{"formula": "tetragonal Au2 Tm1", "sg": "I4/mmm", "xc": "r2SCAN meta-GGA", "heat of formation [eV per atom]": -0.97}
{"formula": "tetragonal Cu2 O2 Sr2 Te2 Zn1", "sg": "I4/mmm", "xc": "r2SCAN meta-GGA", "net magnetization [μ_B/atom]": 0.00}
{"formula": "monoclinic As4 Be2 Ge1 Si1", "sg": "Pc", "xc": "r²SCAN+rVV10", "G [GPa]": 61, "E-modulus [GPa]": 147}
{"formula": "hexagonal C1 N4 Zr5", "sg": "P6_3/mmc", "xc": "r2SCAN meta-GGA", "volume per atom [Å3/atom]": 12.3}
{"formula": "Cr5O12", "sg": "Pbcn", "xc": "r²SCAN+U", "G [GPa]": 51, "E-modulus [GPa]": 122}
{"formula": "orthorhombic B4 Be1 W4", "sg": "Cmcm", "case": "(131) slab", "xc": "DFT (PBEsol)", "E_surf [J/m2]": 2.65}
{"formula": "SrSiAs2", "sg": "I-42d", "xc": "r2SCAN meta-GGA", "G [GPa]": 21, "E-modulus [GPa]": 55}
{"formula": "rhombohedral Al8 As7 Bi1 S8 Zn8", "sg": "R3m", "xc": "r2SCAN meta-GGA", "r2SCAN high-frequency relative permittivity": 7.03}